Calculated properties

With r²SCAN, we obtain for Fe2S3 (R-3c) a crystal density of 5.043 g/cm³, an avg. NN distance rNN of 2.244 Å, a unit-cell edge length a of 5.818 Å, a cell length c of 14.01 Å and an average of the 4 shortest interatomic distances from the S site of 2.249 Å. As measured, Fe2S3 (phase not stated) has a density of 4.3 g/cm³ (293 K).

With r²SCAN, we obtain for V3In (Cmcm) a crystal density of 7.291 g/cm³, an avg. NN distance rNN of 2.567 Å, a unit-cell edge length a of 6.208 Å, a cell parameter along the b axis of 9.073 Å, a cell length c of 4.329 Å and an average of the 14 shortest interatomic distances from the In site of 2.933 Å.

Calculations on NiRuCo4 (No. 187) with r²SCAN yield a crystal density of 9.680 g/cm³, an avg. NN distance rNN of 2.451 Å, a unit-cell edge length a of 2.541 Å, a cell length c of 12.14 Å and an average of the 12 shortest interatomic distances from the Ru site of 2.568 Å.

Calculations on Al5TaTi6 (No. 10) with r²SCAN yield a crystal density of 5.111 g/cm³, an avg. NN distance rNN of 2.779 Å, a unit-cell edge length a of 4.758 Å, a cell parameter along the b axis of 5.920 Å, a cell length c of 6.998 Å and a conventional-cell β of 96.24 deg.

With r²SCAN+rVV10, we obtain for SnSb4Se7 (P-3m1) a crystal density of 5.923 g/cm³, an avg. NN distance rNN of 2.854 Å, a unit-cell edge length a of 4.061 Å, a cell length c of 22.74 Å and an average of the 6 shortest interatomic distances from the Sn site of 2.955 Å.

With GGA-PBEsol, we obtain for Pd2Si3 (No. 194) a crystal density of 6.343 g/cm³, an avg. NN distance rNN of 2.463 Å, a unit-cell edge length a of 3.850 Å, a cell length c of 12.12 Å and an average Si-site bond length (first coordination sphere) of 2.544 Å.

Calculations on Sn2Ca3O7 (No. 139) with r²SCAN yield a crystal density of 4.866 g/cm³, an avg. NN distance rNN of 2.108 Å, a unit-cell edge length a of 4.017 Å, a cell length c of 19.87 Å and an average of the 6 shortest interatomic distances from the Sn site of 2.013 Å.

Calculations on Bi2Cu3KRb2 (No. 166) with r²SCAN yield a crystal density of 5.354 g/cm³, an avg. NN distance rNN of 3.042 Å, a unit-cell edge length a of 6.299 Å, a cell length c of 22.16 Å and an average of the 2 shortest interatomic distances from the Cu site of 2.598 Å.

With r²SCAN, we obtain for Ni2RuCo7 (No. 156) a crystal density of 9.474 g/cm³, an avg. NN distance rNN of 2.447 Å, a unit-cell edge length a of 2.518 Å, a cell length c of 20.15 Å and an average of the 12 shortest interatomic distances from the Ru site of 2.556 Å.

Calculations on CdAu2SiSe3Te (No. 8) (pressure: 0.5 GPa) with GGA-PBEsol yield a crystal density of 7.539 g/cm³, an avg. NN distance rNN of 2.436 Å and an average of the 4 shortest interatomic distances from the Au site of 2.669 Å.

Calculations on IrSi (No. 194) with r²SCAN yield a crystal density of 12.18 g/cm³, an avg. NN distance rNN of 2.470 Å, a unit-cell edge length a of 3.573 Å, a cell length c of 5.433 Å and an average of the 6 shortest interatomic distances from the Si site of 2.470 Å. Experiment gives it a = 3.963, c = 5.126 Å (high-temperature, InNi2 type). Experiment gives IrSi (MnP type, Pnma) a density of 13.067 g/cm³ (X-ray density).

With r²SCAN, we obtain for Cu2HgGeSe3Te (Amm2) a crystal density of 6.454 g/cm³, an avg. NN distance rNN of 2.469 Å, a unit-cell edge length a of 8.371 Å, a cell parameter along the b axis of 8.330 Å and a cell length c of 11.29 Å.